Computed values

tetragonal Mg<sub>2</sub>Cd<sub>2</sub>CoCu<sub>3</sub> [P4/mmm, No. 123], 2/2 superlattice / HSE06 (remark: doubtful: differences from other cells or methods may come from unequal k-meshes, smearings or other settings) / maximum local spin moment 1.923 μB
monoclinic Ta<sub>2</sub>MoWN<sub>2</sub> [P2<sub>1</sub>/m, No. 11], 2/2 superlattice / PBEsol / V/N 12 Å3/atom
monoclinic Zn<sub>2</sub>SiGeP<sub>4</sub> [Pm, No. 6], 1/1 superlattice / PBEsol / V/N 19 Å3/atom
orthorhombic Zr<sub>4</sub>RhCu [Cmmm, No. 65] / PET-OMAD-S (machine-learned potential) / ΔE<sub>f</sub> -0.3 eV/atom